{"formula": "excess Li atom in non-crystalline Ru50Zr50", "case": "largest interstitial voids as initial sites, relaxed, arithmetic mean over sites", "xc": "r2SCAN", "remark": "a learned potential made the glass", "Bader charge of Li (at the easiest hop's saddle) [e]": 0.81, "Bader volume of Li (at the easiest hop's saddle) [Å³]": 3.1, "magnetic moment of Li (at the easiest hop's saddle) [μB]": 0, "distance from Li to its nearest atom (at the easiest hop's saddle) [Å]": 2.41}
{"formula": "palladium silicide", "sg": "#189", "case": "Li diffusion via vacancies, occupying the Pd lattice site, associated with a missing Pd atom", "xc": "r2SCAN", "Bader charge of Li (at the transition state) [e]": 0.87, "magnetic moment of Li (at the transition state) [μB]": 0, "relaxation volume (at the transition state) [Å³]": 5.1, "shortest Li-Si distance (at the transition state) [Å]": 2.64, "shortest Li-Pd distance (at the transition state) [Å]": 2.73}